ωB97M(2) with measured sublimation enthalpies and rev-vdW-DF2's formation energy of the solid run on TiSi2(s) formation via TiCl4(g) + 2 Si2H6(g) → TiSi2(s) + 2 SiCl2(g) + 6 H2(g) (remark: the same calculation in ωB97M-V missed its lab check) finished: ΔH(298 K) of reaction = 1.57 eV
r2SCAN run on the asymmetric 44° grain boundary (1 0 1)/(4 3 -5) in Os2Al3-type Ru2Al3 finished: radius of the largest sphere containing no nuclei = 2.12 Å
HSE06 on r²SCAN geometries run on amorphous oxide with a metal composition of In:Ga:Zn = 10:1:1, In atom (bonded to 6 O; 2.88 Å from the defect) at interstitial H (charge +1; as a hydroxyl; nearest metals In at 2.7 Å, In at 2.7 Å, In at 2.8 Å, In at 2.8 Å and In at 2.9 Å) (remark: such values missed their lab check, which had only other elements; a learned potential made the glass) finished: ¹¹⁵In C_Q = -297 MHz
optB88-vdW//r²SCAN+rVV10 run on Cu2O(100) with 5.6 bridging OH per nm² (a model of copper's native oxide), reaction [C6H6N]* + Hf(NMe2)4 → NMe2* + [C6H6N]Hf(NMe2)3 (Hf(NMe2)4 = tetrakis(dimethylamido)hafnium) at a full inhibitor layer of aniline (bound by aniline + OH* → C6H6N* + H2O; 4.2 per nm²), 1.43 nm² cell (remark: not checked against measurements; a surface atom is drawn up, over an unknown barrier; an inhibitor lifts off the surface, over an unknown barrier; from a constrained structure, not a true saddle) finished: transition-state energy relative to the separated reactants = 2.89 eV, activation barrier from the adsorbed state = 3.82 eV
rev-vdW-DF2 on r²SCAN+rVV10 geometries run on amorphous SiO2 of ordinary density, built by bond switching, one H2 molecule, at one cell's lowest site, centred 3.06 Å from the nearest atom of the undisturbed glass, closest contact H to O 2.77 Å (remark: not checked against measurements; the glass is a bond-switching model) finished: gas insertion energy E_ins (w.r.t. the free gas, negative for binding) = -0.14 eV
RPBE run on Mn_Mo substitutional defect at the (112) symmetric [1-10]-tilt grain boundary in C11b MoSi2, area per solute atom of 0.82 nm² (remark: not checked against measurements) finished: min E_seg vs. substitutional solute in bulk MoSi2 (E_seg < 0: segregation favored) = -0.22 eV
optB88-vdW//rev-vdW-DF2 run on MoF4* → MoF3* + F* on Mo(321) (remark: this method puts whole depositions too far uphill) finished: ΔE of reaction with adsorbates at infinite separation = -0.68 eV
rev-vdW-DF2 run on supported Ni_3 cluster on bare α-Al2O3(0001), most stable configuration found, no reaction with the surface (remark: the same calculation in r2SCAN+rVV10 missed its lab check; the program warned about an electronic state; the flat form isn't level) finished: mean adsorption energy per atom relative to free atoms (positive = exothermic) = 2.94 eV